First-principles data

formula  space group  method  result
tetragonal GdOSbZn  #129  DFT (r2SCAN)  effective mass of holes in the a–b plane 0.24 m_e; m_h* (∥ c) 1.7 m_e
tetragonal CaNPSr2  #123  DFT (r2SCAN)  effective mass of holes in the a–b plane 0.40 m_e; m_h* (∥ c) 0.71 m_e
C13H17ClN4O4  P21  r2SCAN+rVV10  hole effective mass perpendicular to the bc plane 3.3 m_e; m_h* (∥ c) 20 m_e
LiInAs2O7  C2  DFT (r2SCAN)  effective mass of holes along c* 2.8 m_e; hole mass along the b-axis 3.3 m_e; hole mass along the a-axis 19 m_e
monoclinic CdC2O4 (cadmium(II) oxalate)  #14  DFT (r2SCAN)  hole mass m_h at 2 degrees from [101] 0.89 m_e; hole mass along the b-axis 5.2 m_e; hole mass m_h at 8 degrees from [10−1] 6.0 m_e
orthorhombic Mg2O7SrTi2  #44  DFT (r2SCAN)  m_h* (∥ c) 1.0 m_e; hole mass along the a-axis 1.2 m_e
monoclinic AlGaO8P2  #5  DFT (r2SCAN)  hole mass 20° off the ab-plane normal 4.3 m_e; hole mass along the b-axis 4.5 m_e; hole effective mass m_h* at 20° from [100] 7.1 m_e
tetragonal CsNa2O4Ta  #121  DFT (r2SCAN)  effective mass of holes in the a–b plane 2.3 m_e; m_h* (∥ c) 4.7 m_e
monoclinic I6NbTi  #12  r2SCAN+U+rVV10  m_h* (∥ c) 0.34 m_e; hole mass along the a-axis 3.7 m_e; hole mass along the b-axis 7.5 m_e
BaSrF4  I41/amd  DFT (r2SCAN)  effective mass of holes in the a–b plane 3.7 m_e
NaNb10O18  P21/c  DFT (r2SCAN)  hole mass m_h at 20 degrees from [101] 8.9 m_e; hole mass m_h at 4 degrees from [10−1] 12 m_e; hole mass along the b-axis 16 m_e
orthorhombic ClIS2Sc2  #25  r2SCAN+rVV10  hole mass along the a-axis 0.22 m_e; hole mass along the b-axis 1.4 m_e; m_h* (∥ c) 11 m_e
PdHfSe2  P21/c  r2SCAN+rVV10  hole mass 6° off the ab-plane normal 0.34 m_e; hole effective mass m_h* at 6° from [100] 0.72 m_e; hole mass along the b-axis 2.2 m_e
trigonal F6NaTlW  #163  r2SCAN+U  effective mass of holes in the a–b plane 6.5 m_e; m_h* (∥ c) 3.5 m_e
monoclinic CuNa4O8Pd3  #12  DFT (r2SCAN)  hole mass m_h at 28 degrees from [101] 1.6 m_e; hole mass along the b-axis 3.1 m_e; hole mass m_h at 11 degrees from [10−1] 23 m_e
monoclinic Ba2Cu3O6  #10  DFT (r2SCAN)  hole mass m_h at 10 degrees from [101] 1.8 m_e; hole mass m_h at 16 degrees from [10−1] 6.5 m_e
orthorhombic Er2PbSe4  #62  r2SCAN+rVV10  m_h* (∥ c) 0.65 m_e; hole mass along the a-axis 1.1 m_e; hole mass along the b-axis 2.0 m_e
orthorhombic BiLa3O7  #63  DFT (r2SCAN)  hole mass along the b-axis 1.3 m_e; hole mass along the a-axis 2.3 m_e; m_h* (∥ c) 6.9 m_e
orthorhombic Cs3Sb2Y  #72  r2SCAN+rVV10  m_h* (∥ c) 0.45 m_e; hole mass along the a-axis 0.59 m_e; hole mass along the b-axis 6.7 m_e
monoclinic C2H9N2O5PTi  #14  r2SCAN+U+rVV10  hole mass along the b-axis 2.9 m_e; hole mass 5° off the ab-plane normal 4.2 m_e; hole effective mass m_h* at 5° from [100] 19 m_e
tetragonal MgO12Sr4V3  #139  r2SCAN+U  effective mass of holes in the a–b plane 7.7 m_e
triclinic AgMg2O6W  #1  DFT (r2SCAN)  hole effective mass m_h* at 23° from the (100) normal 1.4 m_e; hole effective mass at 7° from the c axis 2.4 m_e; hole mass m_h at 15 degrees from [11−1] 3.0 m_e
monoclinic H7K2Ta  #15  DFT (r2SCAN)  hole mass m_h at 19 degrees from [10−1] 0.85 m_e; hole mass m_h at 20 degrees from [101] 2.5 m_e; hole mass along the b-axis 4.4 m_e
monoclinic GdI6K3  #5  r2SCAN+rVV10  hole mass 3° off the ab-plane normal 1.2 m_e; hole effective mass m_h* at 3° from [100] 4.3 m_e; hole mass along the b-axis 6.9 m_e